Computed values

| Formula | Space group | Method | Remark | Excess enthalpy over a mechanical mixture of P21/m CsKNa2Te2 and P21/m CsKNa2Se2 [meV atom⁻¹] |
|---|---|---|---|---|
| ordered Cs0.5K0.5NaTe0.5Se0.5 | Pm | LAK | doubtful: it includes the strain energy of another functional's geometry | 11.73 |